DFT results

According to r²SCAN, V₄W₃Mo₄ (space group C2/m, #12) has an Im ε_inter at ħω = 0.5 eV of 93, an Im ε_inter at ħω = 0.75 eV of 51, an Im ε_inter at ħω = 1 eV of 41, an Im ε_inter at ħω = 1.25 eV of 39, an Im ε_inter at ħω = 1.5 eV of 32 and an Im ε_inter at ħω = 2 eV of 25.

According to r²SCAN, Ba₂CuZn₇ (space group P4̄m2, #115) has an Im ε_inter at ħω = 0.5 eV of 59, an Im ε_inter at ħω = 0.75 eV of 46, an Im ε_inter at ħω = 1 eV of 40, an Im ε_inter at ħω = 1.25 eV of 33, an Im ε_inter at ħω = 1.5 eV of 26 and an Im ε_inter at ħω = 2 eV of 15.

According to r²SCAN, YAg₂In (space group Fm3̄m, #225) has an Im ε_inter at ħω = 3 eV of 10 and an Im ε_inter at ħω = 5 eV of 7.6.

At the r²SCAN level, La₂MgNi₄Ga₃ (space group P4̄m2, #115) shows an Im ε_inter at ħω = 0.5 eV of 104, an Im ε_inter at ħω = 0.75 eV of 52, an Im ε_inter at ħω = 1 eV of 25, an Im ε_inter at ħω = 1.25 eV of 19, an Im ε_inter at ħω = 1.5 eV of 18 and an Im ε_inter at ħω = 2 eV of 16.

According to r²SCAN, Ba₂ZnGa₂ (space group C2/m, #12) has an Im ε_inter at ħω = 0.5 eV of 47, an Im ε_inter at ħω = 0.75 eV of 34, an Im ε_inter at ħω = 1 eV of 23, an Im ε_inter at ħω = 1.25 eV of 21, an Im ε_inter at ħω = 1.5 eV of 16 and an Im ε_inter at ħω = 2 eV of 16.

According to r²SCAN, LaPdGaGe₂ (space group I4̄m2, #119) has an Im ε_inter at ħω = 3 eV of 15 and an Im ε_inter at ħω = 5 eV of 10.

At the r²SCAN level, ordered RhGa₀.₂Al₀.₈ (space group P4/mmm, #123) shows an Im ε_inter at ħω = 3 eV of 12 and an Im ε_inter at ħω = 5 eV of 4.9.

At the r²SCAN level, ZrTaIr₂ (space group Amm2, #38) shows an Im ε_inter at ħω = 3 eV of 19 and an Im ε_inter at ħω = 5 eV of 17.

According to r²SCAN, WMoC2 (space group Pmm2) has an Im ε_inter at ħω = 0.5 eV of 3.8, an Im ε_inter at ħω = 0.75 eV of 4.1, an Im ε_inter at ħω = 1 eV of 7.1, an Im ε_inter at ħω = 1.25 eV of 9.6, an Im ε_inter at ħω = 1.5 eV of 11 and an Im ε_inter at ħω = 2 eV of 13.

According to r²SCAN, PdGa₃ (space group Pnma, #62) has an Im ε_inter at ħω = 3 eV of 15 and an Im ε_inter at ħω = 5 eV of 6.8.

According to r2SCAN+rVV10, Sr₃Pd₄Sb₄ (space group Pmmm, #47) has an Im ε_inter at ħω = 0.5 eV of 34, an Im ε_inter at ħω = 0.75 eV of 20, an Im ε_inter at ħω = 1 eV of 16, an Im ε_inter at ħω = 1.25 eV of 13, an Im ε_inter at ħω = 1.5 eV of 12 and an Im ε_inter at ħω = 2 eV of 10.

At the r²SCAN level, CrNiAl₂ (space group P4/mmm, #123) shows an Im ε_inter at ħω = 0.5 eV of 32, an Im ε_inter at ħω = 0.75 eV of 31, an Im ε_inter at ħω = 1 eV of 20, an Im ε_inter at ħω = 1.25 eV of 15, an Im ε_inter at ħω = 1.5 eV of 19 and an Im ε_inter at ħω = 2 eV of 22.

At the r²SCAN level, Au7Zn3Ga (space group C2/m) shows an Im ε_inter at ħω = 3 eV of 5.6 and an Im ε_inter at ħω = 5 eV of 4.8.

According to r²SCAN, Ba₂Cu₃Au (space group Fmmm, #69) has an Im ε_inter at ħω = 3 eV of 7.9 and an Im ε_inter at ħω = 5 eV of 3.2.

At the r²SCAN level, Ca₂Ag₅Au₄ (space group Fmmm, #69) shows an Im ε_inter at ħω = 3 eV of 4.3 and an Im ε_inter at ħω = 5 eV of 4.1.

According to r²SCAN, Sr₂CuAg (space group Amm2, #38) has an Im ε_inter at ħω = 0.5 eV of 22, an Im ε_inter at ħω = 0.75 eV of 45, an Im ε_inter at ħω = 1 eV of 25, an Im ε_inter at ħω = 1.25 eV of 16, an Im ε_inter at ħω = 1.5 eV of 13 and an Im ε_inter at ħω = 2 eV of 10.

According to r²SCAN, YScPtZn (space group F4̄3m, #216) has an Im ε_inter at ħω = 0.5 eV of 127, an Im ε_inter at ħω = 0.75 eV of 55, an Im ε_inter at ħω = 1 eV of 22, an Im ε_inter at ħω = 1.25 eV of 11, an Im ε_inter at ħω = 1.5 eV of 9.3 and an Im ε_inter at ħω = 2 eV of 6.6.

At the r²SCAN level, ScZr₂In (space group I4/mmm, #139) shows an Im ε_inter at ħω = 3 eV of 14 and an Im ε_inter at ħω = 5 eV of 6.4.

According to r2SCAN+rVV10, LaY6Se8 (space group Fm-3m) has an Im ε_inter at ħω = 3 eV of 2.3 and an Im ε_inter at ħω = 5 eV of 7.7.

According to r²SCAN, CuNb₄S₈ (space group P6₃/mmc, #194) has an Im ε_inter at ħω = 3 eV of 13 and an Im ε_inter at ħω = 5 eV of 11.

At the r²SCAN level, TaNiPt₄ (space group Cmmm, #65) shows an Im ε_inter at ħω = 0.5 eV of 73, an Im ε_inter at ħω = 0.75 eV of 34, an Im ε_inter at ħω = 1 eV of 26, an Im ε_inter at ħω = 1.25 eV of 30, an Im ε_inter at ħω = 1.5 eV of 40 and an Im ε_inter at ħω = 2 eV of 34.

According to r²SCAN, Ca₃YS₄ (space group Pmmm, #47) has an Im ε_inter at ħω = 0.5 eV of 0.22, an Im ε_inter at ħω = 0.75 eV of 4.1, an Im ε_inter at ħω = 1 eV of 3.9, an Im ε_inter at ħω = 1.25 eV of 2.0, an Im ε_inter at ħω = 1.5 eV of 1.1 and an Im ε_inter at ħω = 2 eV of 0.39.

At the r²SCAN level, ScTi₂Ir₃ (space group P4/mmm, #123) shows an Im ε_inter at ħω = 3 eV of 22 and an Im ε_inter at ħω = 5 eV of 13.

At the r²SCAN level, Ca₃Mg₂Pt₃ (space group P6₃/mcm, #193) shows an Im ε_inter at ħω = 0.5 eV of 82, an Im ε_inter at ħω = 0.75 eV of 54, an Im ε_inter at ħω = 1 eV of 34, an Im ε_inter at ħω = 1.25 eV of 36, an Im ε_inter at ħω = 1.5 eV of 24 and an Im ε_inter at ħω = 2 eV of 12.